Calculated properties

Compound  Space group  Method  Elastic Debye temperature [K]
TaVC  P3m1, no. 156  r2SCAN meta-GGA  486.4
HfMoN2  P-6m2  GGA-PBEsol  507.3